Computed values

formula  space group  case  method  remark  result
monoclinic Ag<sub>7</sub>Sn<sub>3</sub>  C2/m  -  GAM  -  mean atomic volume 21 Å³/atom
Zr4ZnGa  I422  Al substituting for Ga, 1 in 4  DFT-r2SCAN  -  average DOS within approximately ±0.4 eV of the Fermi level 0.900 states/eV per atom
orthorhombic Ag<sub>4</sub>CdHgBr<sub>8</sub>  Amm2  -  PET-OMAD-S (machine-learned potential)  -  E<sub>f</sub> -0.5 eV/atom
tetragonal Fe<sub>2</sub>PtAu  P4/mmm  -  EAM (force field)  without LO-TO splitting  top zone-centre optical mode 215 1/cm